Computed values

SrMgIn3 [I-4m2] / r²SCAN / D(E) averaged from about 0.2 eV below to about 0.2 eV above E_F: 0.244 states/eV per atom / ħω_p (directional average): 4.262 eV / bare in-plane plasma frequency ω_p,ab: 4.743 eV / c-axis unscreened plasma energy: 3.084 eV / direction-averaged resistivity scaling figure of merit (ρ_0λ): 25.46 10⁻¹⁶ Ω m² / in-plane ρλ product: 20.84 10⁻¹⁶ Ω m²
Ti3Ru [P4/mmm] / HSE / D(E) averaged from about 0.2 eV below to about 0.2 eV above E_F: 0.835 states/eV per atom / average Fermi velocity: 3.477 10⁵ m/s
tantalum trialuminide (TaAl3) [P6_3/mmc] / r²SCAN (remark: doubtful) / D(E) averaged from about 0.2 eV below to about 0.2 eV above E_F: 0.388 states/eV per atom
TaGe [P3m1] / HSE / D(E) averaged from about 0.2 eV below to about 0.2 eV above E_F: 0.507 states/eV per atom